| formula | symmetry | functional | incompressibility [GPa] |
|---|---|---|---|
| tetragonal Ta2RuNiSn2 | I-42d | DFT (PBEsol) | 174 |